Calculated properties

Compound, Symmetry, System, Functional, Remark, Result
gaseous HfCp2(OMe)2, -, name: bis(cyclopentadienyl)dimethoxohafnium, binary-encounter-Bethe (BEB) theory on G0W0 levels//ωB97X-D3(BJ), not checked against measurements, total ionisation cross section σ_ion for 70 eV electrons 38.9 Å²; total ionisation cross section σ_ion for 100 eV electrons 37.9 Å²; total ionisation cross section σ_ion for 200 eV electrons 30.2 Å²; total ionisation cross section σ_ion for 500 eV electrons 17.7 Å²; total ionisation cross section σ_ion for 1000 eV electrons 10.8 Å²
amorphous InZnO_x (In/Zn = 1/1), -, "O atom (bonded to 2 In and 1 Zn at 1.99 to 2.14 Å), defect-free, quenched sample 5", LAK on r2SCAN geometries, such values missed their lab check; a learned potential made the glass, ¹⁷O quadrupole coupling C_Q (eQV_zz/h) 4.57 MHz
polar orthorhombic Hf0.5Zr0.5O2(111) thin film (space group Pca2_1) with iridium (111) top and bottom electrodes shorted together, -, "6 cation planes thick, ordered alloy, fcc Ir strained to fit the film, abrupt single-domain model, polarization counted from cubic fluorite, with 1/2 H added for each outermost cation at its top interface, polarized toward the top interface", PBEsol on r2SCAN+rVV10 geometries, not checked against measurements, top-interface CBO shift from the stoichiometric-interface value -0.25 eV
monoclinic HfO2, P21/c, "La on Hf's site next to interstitial Cu, charge -1, spin 1/2, about C1 symmetry, nucleus: O with 1 Cu at 1.94 Å, 2 Hf at 2.09 to 2.10 Å and 1 La at 2.42 Å, 1.94 Å from the atom with the most spin", PBEsol on HSE06 geometries, this charge is never the stable one, ¹⁷O hyperfine coupling (Axx + Ayy + Azz)/3 -23.3 MHz; electron–nuclear dipolar coupling constant T for ¹⁷O (A∥ = A_iso + 2T) -12.7 MHz; ¹⁷O NQCC 3.07 MHz; local spin population from Voronoi analysis 0.081 electrons
CH3C(CH2)NH2 on the (111) surface of platinum, -, -, RPBE//rev-vdW-DF2, the same calculation in rev-vdW-DF2 missed its lab check, "adsorption energy ΔE_ads (exothermic negative) -0.69 eV; reaction energy to form it from the gases CH4, NH3 and H2 2.96 eV"
an extra Tl atom in amorphous Al2O3, -, "charge 0, mean over cells' lowest sites", HSE06 on r2SCAN geometries, not checked against measurements; a learned potential made the glass; charge or spin leaves the guest in some cells; an electronic state is unsure, solution energy relative to an isolated Tl atom 1.08 eV
a-SiO2/1L-MoS2 heterostructure, -, O atom (bonded to 3 Si at 1.76 to 1.78 Å; 5.0 Å from the defect's centre; 5.9 Å into the amorphous SiO2 from the interface) at an O vacancy (charge +2; 2.7 Å into the amorphous SiO2 from the interface) in a stack, HSE06 on HSE06+D3(BJ) geometries, one small model of the interface; atoms move off their sites; not converged with the cell's size, O IAO charge (ground state) -0.84 e
an O vacancy in amorphous In-Y oxide (In:Y = 5:1), -, "8 sampled sites that can trap electrons, Fermi level at the conduction band minimum", HSE06 (relaxed in HSE06), a learned potential made the glass; not checked against measurements, "sites stable in the +2 charge state, as a share of all sites 88 %; sites stable in the 0 charge state, as a share of all sites 12 %"